First-principles data

At the r2SCAN+rVV10 level, a surface Zn atom (bonded to 3 S, and to N of the adsorbate; 0.2 Å below the adsorbate-free surface's top heavy atom) beside intact adsorbed pyridine on bare zinc-blende ZnS(110) (areal coverage of 0.82 per square nanometer) shows a Zn-S bond length (min) of 2.30 Å, a longest Zn–S bond length of 2.34 Å and a r(Zn_surf–N_ads) of 2.07 Å.
At the PBE0-D3(BJ) on r2SCAN+rVV10 geometries level, the reaction La-O + HF → La-F + H-O of one molecule with one La-O bond in amorphous La2Hf2O7 (at one 2.55 Å bond picked as typical, with the attacked La bonded to 8 O, and the leaving O to 1 Hf and 3 La at angles of 90°, 102° and 103° to the bond) (remark: a learned potential made the glass; the molecule falls apart with no barrier; the attacked bond doesn't fully break) shows a calculated Eg(Γ) of the product cell of 6.08 eV.
At the r2SCAN molecular dynamics level, a recoiling Sb atom in AlSb (space group F-43m) (bonded to 4 Al, 144-atom cell at 0 K, kicked along [-0.2 -1 -0.57], 29° from pointing at a bonded neighbour, on a line that passes 1.3 Å from the Al atom 2.3 Å ahead, one trajectory after a recoil of 17.2 eV) shows a recoil atom kinetic energy after 75.99 fs of 2.62 eV, a recoil atom kinetic energy after 117.63 fs of 1.21 eV, a recoil atom kinetic energy after 171.2 fs of 0.29 eV, a recoil atom kinetic energy after 258.86 fs of 0.31 eV, a recoil atom kinetic energy after 385.47 fs of 0.73 eV and a recoil atom kinetic energy after 577.49 fs of 1.04 eV.
According to HISS, interstitial O near the Al2O3/In0.5Ga0.5As(001) interface, the In0.5Ga0.5As being As-terminated (0.2 Å into the In0.5Ga0.5As from interface 1, the upper As-terminated (001) face of In0.5Ga0.5As against Al2O3, bonded to 1 Al + 1 As at charge +2, bonded to 1 Al + 1 As at charge 0) (remark: one site in one model; shallow levels aren't counted; includes a wider rearrangement of the stack) has an equilibrium defect charge state across the full band gap of In0.5Ga0.5As of 0.00 e.
At the PW6B95-D3(BJ)//ωB97X-D3(BJ) level, the reactant complex of the gas-phase abstraction Sc(Me-amd)Cp2 + CH3 → Sc(CH3NC(CH2)NCH3)Cp2 + CH4 (doublet; Me-amd: N,N'-dimethylacetamidinate) (remark: not checked against measurements) shows a relative enthalpy at 298 K (vs. separated reactants) of -6.6 kJ mol⁻¹.
At the RPBE on rescaled rev-vdW-DF2 geometries level, inward diffusion of O at the Si/Ti-terminated TiSi(210) surface (axes b < c < a, the most weakly bound atom of an adsorbed layer of 10.3 O atoms/nm² (10 per cell), with the others left on the surface, from its most stable site up to 2.15 Å deep to that 2.15 to 4.3 Å deep) (remark: not checked against measurements) shows an Ea (overall, without ZPE) of 2.79 eV.
At the PBEsol (partly with r2SCAN force constants) + T-matrix and Boltzmann transport level, substitutional Be on the Ga site in β-Ga2O3 (+1 charge state, tetrahedrally coordinated Ga site, defect density 1×10^20 cm^-3, without phonon-carrier scattering, cell with b < c < a) (remark: the same calculation in r2SCAN missed its lab check on dopants that give free carriers; the defect's scattering is probably a little low) shows a κL along a at 300 K of 9.92 W m⁻¹ K⁻¹, a lattice thermal conductivity along the b axis at 300 K of 16.0 W m⁻¹ K⁻¹ and a lattice contribution to the thermal conductivity normal to both the a and b axes at 300 K of 13.1 W m⁻¹ K⁻¹.
At the r2SCAN with half a core hole level, an O atom (neighbours Ga at 1.91 Å (which has 4 O), Ga at 1.95 Å (4 O), In at 2.15 Å (5 O); 1.7 Å from the defect) at an O vacancy (charge +2; the missing O was bonded to 1 In and 2 Ga; nearest metals Ga at 1.8 Å, In at 2.1 Å, Ga at 2.6 Å, Ga at 3.2 Å and In at 3.3 Å) in In-Ga-O in the amorphous phase (In:Ga at. ratio 1:2) (spectrum broadened by 1 eV, photon energies calibrated using the experimental ZnO peak) (remark: not checked against measurements; a learned potential made the glass; includes a lasting rearrangement of the glass) shows an absolute height of the 1st of 3 peaks in the oxygen K-edge absorption spectrum of 1.23 Mb, an O K-edge XANES peak height (absolute cross section, 2nd of 3 peaks) of 0.99 Mb and an O K-edge NEXAFS cross section at the 3rd of 3 maxima of 0.54 Mb.